Computed values

[LAK ΔSCF on r²SCAN geometries] amorphous In-Ga-Zn-O (In:Ga:Zn = 2:3:1), nearest metal to an H on metal at an O vacancy holding one H (charge -1; with two electrons trapped on metals) (remark: not checked against measurements; a learned potential made the glass; without the cell's charged background, about 0.2 eV higher per unit of positive charge; most sites may ionize in a larger cell; some sites aren't minima in HSE06; some sites include a lasting rearrangement of the glass; most sites are probably less stable than at charge +1): average Ga 2p chemical shift at 21 gallium sites from the mean gallium binding energy in the defect-free film = -0.18 eV, lowest Ga 2p chemical shift from the mean gallium binding energy in the defect-free film (21 sites where the atom is gallium) = -0.75 eV, XPS binding-energy shift of Ga 2p from the gallium average in the defect-free film (highest value among 21 sites where the probed atom is Ga) = 0.28 eV, site-averaged gallium 2p core-electron binding energy shift (ΔCEBE) for the 11 sites bonded to 3 oxygen and 1 hydrogen atoms, relative to the gallium mean in the defect-free film = 0.01 eV, site-averaged gallium 2p core-electron binding energy shift (ΔCEBE) for the 10 sites bonded to 4 oxygen and 1 hydrogen atoms, relative to the gallium mean in the defect-free film = -0.39 eV
[rev-vdW-DF2] Si(100)-(2×1) with 0.5 ML OH and 0.5 ML H (one of each on every dimer, OH all on one side of the row), band of the bend of SiH bonded to three Si (4 modes per cell) at the reacting site before the step O-H* + O-MoO2Cl* → (O)2MoO2* + HCl (earlier: MoO2Cl2 binds at O-H and loses Cl as HCl), 1.2 nm² cell: harmonic vibrational frequency (intensity-weighted average) = 589 cm-1
[ωB97M-V/SMD//B3LYP-D4 with no outer waters] aqueous [Cu(H2P2O7)(H2O)2]⁻, distorted T-shaped, singlet, ligand bound by 1 phosphoryl O, protonated at phosphoryl O ×2; ligand, in any protonation state: pyrophosphate: orbital energy of the HOMO = -8.569 eV, ε_LUMO (orbital may be diffuse) = 0.580 eV, implicit-solvent free energy of solvation = -346.8 kJ mol⁻¹, μ about the COM = 13.48 D
[hybrid DFT (HSE06)] Ga dangling bond (backed by three As) with Ge in place of the Ga near the interface of Al2O3 on In0.5Ga0.5As(110), 0.8 Å into the In0.5Ga0.5As from interface 2, the lower (110) face of In0.5Ga0.5As against Al2O3 (remark: one site in one model; a hybrid's energy for a metal is a doubtful reference; not checked against measurements): passivation reaction energy (negative if exothermic) exchanging atoms with Ge and α-Ga (Fermi level at mid-gap of In0.5Ga0.5As) = 1.10 eV